First-principles data

| Formula | Space group | Case | Functional | Remark | Result |
|---|---|---|---|---|---|
| LiSbTe2 | P-3m1 | -1% uniaxial strain along [0001] | DFT-PBEsol | - | avg. transverse strain εT 0.235 % |
| ordered InSe0.5S0.5 | - | atomically thin sheet, +4% in-plane uniaxial strain perpendicular to the shortest lattice vector, other dimensions fixed | DFT-PBEsol | doubtful | harmonic mean of the directional hole effective masses 2.781 mₑ |